DFT results

short-circuited Al(001)/KNbO3(001)/Al(001) capacitor with a tetragonal P4mm film, 16 cation planes thick, ending in NbO2 below and KO above, fcc Al strained to fit the film, abrupt single-domain model
functional: PBEsol with a finer k-mesh on r²SCAN+rVV10 geometries
remark: not checked against measurements; an electrode reconstructed
net energy change on reversing the polarization from down to up: -0.02 J m⁻²

tetragonal (P4mm) BaTiO3(001) sandwiched between SrO-terminated SrRuO3(001) electrodes under short-circuit conditions, 17 cation planes thick, ending in TiO2, cubic perovskite SrRuO3 strained to fit the film, abrupt single-domain model, with Zr in place of all the outermost cations at its top interface
functional: r²SCAN+rVV10
remark: not checked against measurements
net energy change on reversing the polarization from down to up: 0.01 J m⁻²
top-electrode voltage at which both polarization states are equally stable (to first order): -0.03 V

short-circuited Pt(001)/PbTiO3(001)/Pt(001) capacitor with a tetragonal P4mm film, 17 cation planes thick, ending in PbO, fcc Pt strained to fit the film, abrupt single-domain model, with Ca in place of all the outermost cations at its top interface
functional: LDA on r²SCAN+rVV10 geometries
remark: not checked against measurements
net energy change on reversing the polarization from down to up: 0.54 J m⁻²